Computed values

cubic TiCuCoAl intermetallic (#216)
functional: r2SCAN
average distance from the Cu site to its 8 nearest neighbors: 2.546 angstrom

monoclinic Cu3Sn4 intermetallic (#12)
functional: PBEsol
average distance from the Cu site to its 8 nearest neighbors: 2.689 angstrom